## SnPbSi4Ge6 in #5
DFT (r2SCAN) results
isotropic aggregate VS: 3.147 km s⁻¹
Debye temperature ΘD from the average sound velocity: 360.0 K

## Na3LiMn2Br4Cl4 in Pm
DFT (r2SCAN) results
isotropic aggregate VS: 1.958 km s⁻¹
Debye temperature ΘD from the average sound velocity: 220.4 K